PBEsol run on otherwise H-covered Si(001)-2×1, band of the Si-H stretch of SiH bonded to Ge and two Si (one mode per cell) at the reacting site after the step GeH4(g) → GeH3* + H* (at the two atoms of one dimer (bare Si and bare Ge)), 2.4 nm² cell (remark: the product may have lower forms) finished: harmonic frequency = 2094 cm⁻¹